Simulation summary

With r2SCAN+D4, we obtain for monoclinic Y2GeTe7 (Pm) a magnetic moment of 0.00 Bohr magnetons per atom.
Calculations on trigonal RhPt2Bi3 (P3m1) (spin polarisation off) with r2SCAN+D4 yield a theoretical band gap of 0.00 eV.
With r²SCAN, we obtain for orthorhombic Bi2WO6 (BWO) (Aea2) a density of 9.23 g/cm^3 and an atomization energy per atom of 5.13 eV per atom. As measured, Bi2WO6 (Pca21) has a density of 9.5 g/cm³.
Calculations on tetragonal BaPtSn3 (I4mm) with PBEsol, at 300 K with vibrations yield a vibrationally corrected PBEsol equilibrium volume at 300 K of 26.75 Å³ per atom.
Calculations on cubic Ho3MgC (Pm-3m) with r²SCAN (remark: 4f moments left out) yield a largest atomic magnetic moment of 0.23 μB, a saturation magnetic polarisation Js of 0.11 T, a spin polarization ratio at the Fermi energy (absolute value) of 46 % and a lowest energy among non-FM spin configurations, referenced to FM of 70 meV per magnetic atom.
With a calculation of effective masses (r2SCAN on HSE06's structure, without spin-orbit coupling), we obtain for Ga3SbSe2Br2 (Imm2) (remark: or more) an effective hole mass mh* along the direction of largest mass of 50 m₀.
With HSE06, we obtain for rhombohedral ordered BaSe0.5S0.5 (R-3m) a theoretical band gap of 2.91 eV.
With r²SCAN, we obtain for tetragonal BaZn2Ge2 (I4/mmm) a photon-energy span of the hyperbolic band of 0.00 eV, a C* value in CIELAB colour space of 4, a CIELAB L* of 77, a CIELAB red–green component of 2, a yellowness (b*) of -3 and a plasma energy (minimum over polarisation directions) of 2.69 eV.